Simulation summary

| formula | space group | case | method | remark | result |
|---|---|---|---|---|---|
| BaCrTeO6 | C2 | (111) surface | r2SCAN meta-GGA | may be polar | surface energy per unit area 0.7 J/m^2 |
| CsCl-type AuZn | - | compare: structure | RPBE against the same structure relaxed again | - | ΔE (RPBE) relative to the lower-lying structure in the trial report 7 meV/atom |
| Nb5Ru | Cmmm | (100) surface | r2SCAN meta-GGA | - | surface energy per unit area 2.4 J/m^2 |
| BaAg<sub>2</sub>SiS<sub>4</sub> | I222 | - | r2SCAN+rVV10 | - | crystal density 4.67 g/cm^3; energy relative to the most stable decomposition products -25 meV/atom; cohesive energy of the solid 4.28 eV per atom |